DFT results

1. Fe2Pt2Ni3 in I4/mmm, (001) surface, 12.4 Å film: PBEsol surface energy 2.87 J/m²